Computed values

Crystal & System & Theory & Remark & Electron affinity [eV] \\
\hline
Sb2SeTe2 & 2D sheet, uniaxial strain of -0.5% parallel to the shortest primitive vector & HSE06@PBE & doubtful & 4.33 \\
CaO & sheet & SCAN & - & 1.06 \\
WMoS4 & 2D sheet, biaxially strained in plane by +1% & PBEsol & - & 4.20 \\
BiSb3S6 & 2D sheet, uniaxial strain ε_yy = +2%, y in-plane and ⊥ shortest lattice vector & PBE0@PBE & doubtful & 3.27 \\
HfS3 & 2D sheet, biaxially strained in plane by +2.4% & HSE06 & - & 4.48 \\
VS2 & 2D sheet, in the unit cell of NbS2 & r2SCAN & - & 6.28 \\
HfZrS4 & 2D sheet & PBE0@PBE & - & 4.43 \\
V2MoO8 & 2D sheet & LDA & doubtful & 7.48 \\
ZrPb3S8 & sheet & LAK & - & 6.69 \\
Mo2SSe3 & 2D sheet, uniaxial strain of +3% parallel to the shortest primitive vector & HSE06@PBE & doubtful & 3.42 \\
WTe2 & 2D sheet & PBE & - & 3.62 \\
As2S3 & 2D sheet & PBE+D3(BJ) & - & 3.43 \\
In2Sb4Te9 & 2D sheet & PBE & - & 4.69 \\
Ge2SeTe & sheet, +0.5% biaxial strain in its plane & r2SCAN+rVV10 & - & 3.61 \\
PbSnNF & 2D sheet, biaxially strained in plane by -2.4% & PBE & - & 5.04 \\
Zr4S5Se3 & 2D sheet, biaxially strained in plane by +3.2% & LDA & - & 5.40 \\